Simulation summary

| Crystal | Symmetry | System | Theory | Remark | Result |
|---|---|---|---|---|---|
| 4H-CSi | - | O$_{C}$, polytype 4H, h site of the C sublattice, defect charge +2 | DFT (r2SCAN) | - | distance between O and its 3 nearest Si neighbours 2.00 Å; harmonic oxygen–silicon stretch constant for the 3 closest silicon atoms -2.3 eV/Å²; O–Si distance (4th nearest Si atom) 2.04 Å; k$_{stretch}$(O–Si) for the 4th nearest Si -2.8 eV/Å² |
| β-N$_{4}$Si$_{3}$ | - | O$_{N}$, N(2c) site on the C$_{3}$ axis, defect charge -1 | DFT-PBEsol | its small supercell probably lowers the symmetry | interatomic distance from O to each of its 2 nearest Si among the neighbours of O and of its original site 1.65 Å; O–Si stretching force constant for the 2 nearest Si atoms among the neighbors of O and of its initial site 21.6 eV/Å²; distance r(O–Si) to the 3rd nearest of the Si atoms adjacent to O or to its site before relaxation 3.45 Å; stretching constant k(O–Si) for the 3rd nearest Si among atoms neighboring O or its starting site -0.4 eV/Å² |
| diamond cubic Si | Fd-3m | O on Si's site, charge -1, 1 unpaired electron, O relaxed off the site, like an interstitial beside a vacancy | DFT-PBEsol | from a small supercell, whose images affect the defect strongly | interatomic distance from O to each of its 2 nearest Si among the neighbours of O and of its original site 1.69 Å; O···Si contact distance for the 3rd to 4th closest of the Si atoms adjacent to O or to its site before relaxation 2.97 Å |